First-principles data

Ba3OTe2 (Pnma); HSE06; calculated lowest direct bandgap 2.62 eV
Cu3Zn2SbO6 (C2/m); HSE06; calculated lowest direct bandgap 1.96 eV; calculated band gap in the presence of spin-orbit coupling 1.94 eV; crystal density 6.15 g/cc; E_hull (compound itself excluded from the hull) -16 meV per atom
CdZn3(SeH)Se3Cl (P21/m); HSE06+D3; calculated lowest direct bandgap 2.65 eV; calculated band gap in the presence of spin-orbit coupling 2.55 eV; crystal density 4.89 g/cc; E_hull (compound itself excluded from the hull) 26 meV per atom
AlSbTe3 (R3m); HSE06; calculated lowest direct bandgap 1.43 eV
Y2W3O12 (C2/c); HSE06; calculated lowest direct bandgap 5.38 eV; crystal density 6.63 g/cc; E_hull (compound itself excluded from the hull) 45 meV per atom [observed: Y2W3O12 (Pbcn): density 4.4 g/cm³]
LuHf2(CN2)N3 (C2/m); r2SCAN; calculated lowest direct bandgap 2.05 eV
La2AlN3 (C2/c); r2SCANh; calculated lowest direct bandgap 2.67 eV; calculated band gap in the presence of spin-orbit coupling 2.62 eV; crystal density 6.29 g/cc; E_hull (compound itself excluded from the hull) -18 meV per atom
YZnAsS (P3m1); HSE06; calculated lowest direct bandgap 2.74 eV; calculated band gap in the presence of spin-orbit coupling 1.57 eV; crystal density 4.74 g/cc; E_hull (compound itself excluded from the hull) 3 meV per atom
Fe3Se7 (C2/c); HSE06; calculated lowest direct bandgap 1.04 eV
CaZnWO5 (P21/c); r2SCAN; calculated lowest direct bandgap 2.98 eV
Rb2NiTeO6 (P-3m1); r2SCAN+U; calculated lowest direct bandgap 2.04 eV
Zn2(NH2)F3 (Amm2); HSE06; calculated lowest direct bandgap 3.64 eV
Cs6WO4TeF2 (F-43m); HSE06; calculated lowest direct bandgap 2.74 eV
Zr2NiCuInSn (R3m); LDA; calculated lowest direct bandgap 0.28 eV
Mg4Sc5In3S16 (R-3m); HSE06; calculated lowest direct bandgap 2.95 eV; calculated band gap in the presence of spin-orbit coupling 2.83 eV
monoclinic Y2MoO6; HSE06; calculated lowest direct bandgap 3.44 eV; calculated band gap in the presence of spin-orbit coupling 3.42 eV
LuAsO4 (I41/amd); HSE06; calculated lowest direct bandgap 6.03 eV; crystal density 6.86 g/cc; E_hull (compound itself excluded from the hull) -185 meV per atom
Be3SiPS2Cl3 (I212121); r2SCAN+rVV10; calculated lowest direct bandgap 3.74 eV
SnWO4 (P21/c); HSE06; calculated lowest direct bandgap 3.17 eV; calculated band gap in the presence of spin-orbit coupling 3.10 eV [observed: SnWO4 (β, P213): optical gap 2.91 eV (powder, microcubes); SnWO4 (β, cubic, P213): band gap 2.6 eV]
CuGaSiTe4 (Pc); HSE06; calculated lowest direct bandgap 1.79 eV
LiAlGe2N4 (I-42m); HSE06; calculated lowest direct bandgap 3.99 eV; calculated band gap in the presence of spin-orbit coupling 3.97 eV
Sn2NbVB4O6N4 (P312); HSE06; calculated lowest direct bandgap 2.58 eV; calculated band gap in the presence of spin-orbit coupling 2.52 eV
Li3Nb2VO6 (Cmcm); r2SCAN; calculated lowest direct bandgap 1.38 eV
orthorhombic LaInO3 (Pnma); r2SCAN; calculated lowest direct bandgap 3.50 eV